We ran HSE06 with spin-orbit coupling where it matters, at 300 K on ZnBe2S3 (Fdd2) and found that its m*_DOS,h (HSE06) is 1.12 m_0. When triclinic GaS2 (P-1) is calculated with HSE06 with spin-orbit coupling where it matters, at 300 K, the m*_DOS,h (HSE06) is 5.09 m_0. When chalcopyrite As2CdSn (I-42d) is calculated with HSE06 with spin-orbit coupling where it matters, at 300 K, the m*_DOS,h (HSE06) is 0.29 m_0. When monoclinic Ag2O3Ti (C2/c) is calculated with HSE06 with spin-orbit coupling where it matters, at 300 K, the m*_DOS,h (HSE06) is 4.75 m_0. We ran HSE06 with spin-orbit coupling where it matters, at 300 K on Ag2CdGeTe3Se (Cm) and found that its m*_DOS,h (HSE06) is 0.35 m_0 and its m*_DOS,e (HSE06) is 0.09 m_0. We ran HSE06 with spin-orbit coupling where it matters, at 300 K on monoclinic GaNaP (C2/m) (carriers: holes) and found that its m*_DOS,h (HSE06) is 1.19 m_0. When chalcopyrite CuGaS2 (I-42d) is calculated with HSE06 with spin-orbit coupling where it matters, at 300 K, the m*_DOS,h (HSE06) is 0.85 m_0. When rhombohedral AsHgInSe (R3m) is calculated with HSE06 with spin-orbit coupling where it matters, at 300 K, the m*_DOS,h (HSE06) is 0.31 m_0.